short-circuited Mo(110)/Pca2_1-Hf<sub>0.5</sub>Zr<sub>0.5</sub>O<sub>2</sub>(001)/Mo(110) heterostructure, 8 cation planes thick, ordered alloy, bcc Mo strained to fit the film, abrupt single-domain model, polarization counted from cubic fluorite, with 1 O added for each outermost cation at its top interface, polarized away from the top interface by r2SCAN+rVV10 (remark: the same calculation in HSE06 missed its lab check) → electron Schottky barrier height with polarization pointing away from the interface 1.95 eV, electron barrier Φ<sub>e</sub> at the interface with positive bound polarization charge 1.39 eV, hole injection barrier at the electrode from which the polarization points away 2.65 eV, p-type Schottky barrier with polarisation pointing towards the interface 3.20 eV
a shorted capacitor of wurtzite AlN (0001) between Mo(110) electrodes, 12 cation planes thick, bcc Mo strained to fit the film, abrupt single-domain model by PBEsol with a finer k-mesh on r2SCAN+rVV10 geometries (remark: the same calculation in HSE06 missed its lab check) → electron Schottky barrier height with polarization pointing away from the interface 1.92 eV, electron barrier Φ<sub>e</sub> at the interface with positive bound polarization charge 2.47 eV, hole injection barrier at the electrode from which the polarization points away 2.31 eV, p-type Schottky barrier with polarisation pointing towards the interface 1.76 eV
MFM capacitor at 0 V (ferroelectric: Pca21 HfO<sub>2</sub> (111), both electrodes: Si-terminated NiSi<sub>2</sub> (111)), 6 cation planes thick, fluorite-type NiSi2 strained to fit the film, abrupt single-domain model, polarization counted from cubic fluorite by LDA on r2SCAN+rVV10 geometries (remark: the same calculation in HSE06 missed its lab check; the electrode is strained by up to 6.5%) → electron Schottky barrier height with polarization pointing away from the interface 0.95 eV, electron barrier Φ<sub>e</sub> at the interface with positive bound polarization charge 1.36 eV, hole injection barrier at the electrode from which the polarization points away 3.37 eV, p-type Schottky barrier with polarisation pointing towards the interface 2.95 eV
tetragonal-phase (P4mm) PbTiO<sub>3</sub>(001) with RuO<sub>2</sub>-terminated SrRuO<sub>3</sub>(001) top and bottom contacts shorted together, 13 cation planes thick, ending in PbO, cubic perovskite SrRuO3 strained to fit the film, abrupt single-domain model by spin-polarized r2SCAN+rVV10 on geometries relaxed without spin (remark: the same calculation in HSE06 missed its lab check; a band edge is near the Fermi level in r2SCAN+rVV10, so carriers may spill into the film) → electron Schottky barrier height with polarization pointing away from the interface 1.16 eV, electron barrier Φ<sub>e</sub> at the interface with positive bound polarization charge 0.18 eV, hole injection barrier at the electrode from which the polarization points away 0.80 eV, p-type Schottky barrier with polarisation pointing towards the interface 1.77 eV
w-Al<sub>0.67</sub>Sc<sub>0.33</sub>N(0001) capacitor (Pt(111) electrodes, shorted, V = 0), 8 cation planes thick, ordered alloy with zigzag chains of the rarer cation, fcc Pt strained to fit the film, abrupt single-domain model, with 1/3 N added for each outermost cation at its top interface, polarized toward the top interface by TASK on r2SCAN+rVV10 geometries (remark: the same calculation in HSE06 missed its lab check) → electron Schottky barrier height with polarization pointing away from the interface 2.30 eV, electron barrier Φ<sub>e</sub> at the interface with positive bound polarization charge 2.66 eV, hole injection barrier at the electrode from which the polarization points away 1.64 eV, p-type Schottky barrier with polarisation pointing towards the interface 1.29 eV
w-Al<sub>0.67</sub>Sc<sub>0.33</sub>N(0001) capacitor (Mo(110) electrodes, shorted, V = 0), 8 cation planes thick, ordered alloy with zigzag chains of the rarer cation, bcc Mo strained to fit the film, abrupt single-domain model, with 1 N added for each outermost cation at its top interface, polarized toward the top interface by LDA on r2SCAN+rVV10 geometries (remark: the same calculation in HSE06 missed its lab check) → electron Schottky barrier height with polarization pointing away from the interface 0.85 eV, electron barrier Φ<sub>e</sub> at the interface with positive bound polarization charge 1.72 eV, hole injection barrier at the electrode from which the polarization points away 2.02 eV, p-type Schottky barrier with polarisation pointing towards the interface 1.15 eV
tetragonal-phase (P4mm) BaTiO<sub>3</sub>(001) with RuO<sub>2</sub>-terminated SrRuO<sub>3</sub>(001) top and bottom contacts shorted together, 17 cation planes thick, ending in BaO, at -1% biaxial strain, cubic perovskite SrRuO3 strained to fit the film, abrupt single-domain model by HSE06 band edges on the r2SCAN+rVV10 line-up (remark: this method missed its lab check; sensitive to spin; a band edge is near the Fermi level in r2SCAN+rVV10, so carriers may spill into the film) → electron Schottky barrier height with polarization pointing away from the interface 1.58 eV, electron barrier Φ<sub>e</sub> at the interface with positive bound polarization charge 0.59 eV, hole injection barrier at the electrode from which the polarization points away 1.78 eV, p-type Schottky barrier with polarisation pointing towards the interface 2.76 eV
a shorted capacitor of polar (Pca21) Hf0.5Zr0.5O2 (001) between N-ended NbN(111) electrodes, 8 cation planes thick, ordered alloy, rock-salt NbN strained to fit the film, abrupt single-domain model, polarization counted from cubic fluorite by LDA on r2SCAN+rVV10 geometries (remark: the same calculation in HSE06 missed its lab check; an electrode reconstructed) → electron Schottky barrier height with polarization pointing away from the interface 1.79 eV, electron barrier Φ<sub>e</sub> at the interface with positive bound polarization charge 3.05 eV, hole injection barrier at the electrode from which the polarization points away 2.29 eV, p-type Schottky barrier with polarisation pointing towards the interface 1.02 eV
MFM capacitor at 0 V (ferroelectric: Pca21 Hf<sub>0.5</sub>Zr<sub>0.5</sub>O<sub>2</sub> (001), both electrodes: Si-terminated MoSi<sub>2</sub> (001)), 8 cation planes thick, ordered alloy, tetragonal MoSi2 strained to fit the film, abrupt single-domain model, polarization counted from cubic fluorite by PBEsol on r2SCAN+rVV10 geometries (remark: the same calculation in HSE06 missed its lab check) → electron Schottky barrier height with polarization pointing away from the interface 1.29 eV, electron barrier Φ<sub>e</sub> at the interface with positive bound polarization charge 1.93 eV, hole injection barrier at the electrode from which the polarization points away 2.77 eV, p-type Schottky barrier with polarisation pointing towards the interface 2.13 eV
(0001)-oriented wurtzite AlN between short-circuited titanium-terminated TiC(111) electrodes, 8 cation planes thick, rock-salt TiC strained to fit the film, abrupt single-domain model by PBEsol with a finer k-mesh on r2SCAN+rVV10 geometries (remark: the same calculation in HSE06 missed its lab check) → electron Schottky barrier height with polarization pointing away from the interface 1.72 eV, electron barrier Φ<sub>e</sub> at the interface with positive bound polarization charge 2.45 eV, hole injection barrier at the electrode from which the polarization points away 2.52 eV, p-type Schottky barrier with polarisation pointing towards the interface 1.80 eV
(0001)-oriented wurtzite Ga<sub>0.67</sub>Sc<sub>0.33</sub>N between short-circuited nitrogen-terminated TiN(111) electrodes, 8 cation planes thick, ordered alloy with zigzag chains of the rarer cation, rock-salt TiN strained to fit the film, abrupt single-domain model by RPBE on r2SCAN+rVV10 geometries (remark: the same calculation in HSE06 missed its lab check) → electron Schottky barrier height with polarization pointing away from the interface 2.61 eV, electron barrier Φ<sub>e</sub> at the interface with positive bound polarization charge 2.04 eV, hole injection barrier at the electrode from which the polarization points away 0.53 eV, p-type Schottky barrier with polarisation pointing towards the interface 1.10 eV
(0001)-oriented wurtzite Al<sub>0.67</sub>Sc<sub>0.33</sub>N between short-circuited cobalt-terminated CoAl(001) electrodes, 8 cation planes thick, ordered alloy with zigzag chains of the rarer cation, CsCl-type CoAl strained to fit the film, abrupt single-domain model by PBEsol on r2SCAN+rVV10 geometries (remark: the same calculation in HSE06 missed its lab check; sensitive to spin) → electron Schottky barrier height with polarization pointing away from the interface 1.34 eV, electron barrier Φ<sub>e</sub> at the interface with positive bound polarization charge 0.30 eV, hole injection barrier at the electrode from which the polarization points away 1.17 eV, p-type Schottky barrier with polarisation pointing towards the interface 2.21 eV